The band of the bend of OH bonded to Hf (the lower in wavenumber of 2 such; one mode per cell) at the reacting site after the step O-Hf(NEtMe)(OH)2* + H2O → O-Hf(OH)3* + HNEtMe (earlier: Hf(NEtMe)4 binds at O-H and loses NEtMe as HNEtMe, then H2O replaces the grafted group's NEtMe with OH, releasing HNEtMe (twice)) on SiO<sub>2</sub>(101) (α-cristobalite, 4.9 single silanols/nm²) (1.6 nm² supercell) was studied in rev-vdW-DF2 (remark: not checked against measurements; the product may have lower forms; less sure, as it couples to atoms that were held), where its integrated IR absorption intensity per cell, polarised along the surface normal equals 0.4 km/mol.